DFT results

At the PET-OMat-S (machine-learned potential) level, AgF2 in P21/c (+0.5% biaxial strain in the (001) plane) shows a minimum optical phonon frequency ω_min at the Γ point (imaginary modes negative) of 57.36 cm^-1.
At the rVV10 level, TiSnPtS6 in R3 shows a minimum optical phonon frequency ω_min at the Γ point (imaginary modes negative) of 29.07 cm^-1.
According to PET-OMat-S (machine-learned potential), B₃P₂Sb in P3m1, trigonal ((0001) in-plane biaxial strain of +1%) has an average κ_L at room temperature of 105.8 W/m-K, a κ_lat ⊥ c at room temperature of 129.2 W/m-K, a lattice thermal conductivity κ_L along c at room temperature of 58.88 W/m-K and an average lattice thermal conductivity of the isotopically pure crystal at room temperature of 118.1 W/m-K.
At the GFN1-xTB (tight binding) level, NbMoS₃Se in P3m1, trigonal (-0.75% uniaxial strain parallel to [112̄0]) (remark: doubtful: it relaxed to a cell whose proportions differ from the given one's by over 8%) shows a mean density of states in a window of roughly ±0.2 eV centred on E_F of 0.782 states/eV per atom, an energy relative to the unstrained structure of 0.307 meV atom⁻¹ and a uniaxial stress (tension positive) of -0.909 GPa.
According to DFT (PBEsol), MnIr₂Al in Fm3̄m, cubic (lattice fixed to that of MnCo₂Al) (remark: without LO-TO splitting) has a highest optical phonon frequency at Γ of 447 cm^-1.
At the hybrid DFT (HSE06) level, RbCO₃ in R3̄c, rhombohedral (lattice fixed to that of CsCO₃) (remark: without LO-TO splitting) shows a highest optical phonon frequency at Γ of 1447 cm^-1.
According to DFT (r2SCAN), MgMn₂O₃ in Immm, orthorhombic (lattice fixed to that of MgCu₂O₃) has a mean density of states in a window of roughly ±0.4 eV centred on E_F of 0.087 states/eV per atom, an electron spin polarization in an energy window around E_F of 44.30 %, a frequency of the highest optical mode at Γ in the computed cell of 640.4 cm^-1 and a maximum local spin moment of 4.219 μB.
According to DFT (r2SCAN), Ba4Se2BrCl3 in Cm has an ε_s of 9.5.
At the hybrid DFT (HSE06) level, Ca₂ZnNi₂ in Immm, orthorhombic (+1.6% biaxial (100) strain at constant perpendicular cell length) shows a mean density of states in a window of roughly ±0.2 eV centred on E_F of 0.384 states/eV per atom, an energy relative to the unstrained structure of 3.544 meV atom⁻¹ and an avg. in-plane stress (+ = tension) of 1.778 GPa.
At the r2SCAN+D3(BJ) level, OBr2 in I41/amd shows a calculated bandgap of 0.48 eV.
At the vdW-DF3-opt1 level, Ba2ZnCd3Ge4 in C222 (on the lattice of Ba2MgCd3Ge4) shows a calculated bandgap of 0.00 eV.
According to GFN1-xTB (tight binding), zincblende aluminum phosphide ((111) in-plane biaxial strain of -1.5%) has a volume per atom of 21.0 Å^3/atom.
According to PET-OMat-S (machine-learned potential), MgCd₂Be₂Te₅ in I4̄m2, tetragonal (sheared by +3.38% between the [001] and [110] axes) has an energy relative to the unstrained structure of 2.312 meV atom⁻¹ and a shear stress of 0.712 GPa.
At the optB88-vdW level, CaRhPtO₆ in P312, trigonal shows a volume per atom of 12.9 Å^3/atom.
At the r2SCAN-L level, ordered Cd₀.₂Hg₀.₂Zn₀.₆Se in R3m, rhombohedral (remark: doubtful: it includes the strain energy of another functional's geometry) shows an enthalpy of formation of -0.62 eV atom⁻¹.
According to DFT (r2SCAN), Ca₂AlF₈ in C2/m, monoclinic (sheared by +3% between the [100] and [010] axes) has a mean nearest-neighbour distance of 1.979 angstrom, a shortest F–neighbor distance in the first coordination shell of 1.779 angstrom and a first-shell F bond distance (max.) of 2.372 angstrom.